DFT results

Compound  Space group  lab value  Theory  Remark  Top optical phonon [cm⁻¹]
TiSiO4  Cmmm, orthorhombic  -  GGA-PBE  without LO-TO splitting  828
TiWAgCu2  I4mm, tetragonal  -  PET-OMat-S (machine-learned potential)  without LO-TO splitting  231
SiV2MoO10  P-4  -  PET-MAD-S 1.6+D3(BJ) (machine-learned potential)  without LO-TO splitting  1031
MgCdZn2O4  Cm  -  GGA-PBEsol  without LO-TO splitting  555
Sn3SSe5  R3, rhombohedral  -  PET-OMat-S+D3(BJ) (machine-learned potential)  without LO-TO splitting  279
Ru2PtNi  P4mm, tetragonal  -  MACE-MPA-0 (machine-learned potential)  without LO-TO splitting  204
HfZrN2  P-6m2, hexagonal  -  GGA-PBE  without LO-TO splitting  630
YNbO4  P2/c, monoclinic  YNbO4 (M fergusonite (monoclinic), C2/c): highest zone-centre phonon = 832 cm⁻¹ (Raman-active modes only, Raman spectroscopy)  GGA-PBEsol  without LO-TO splitting  795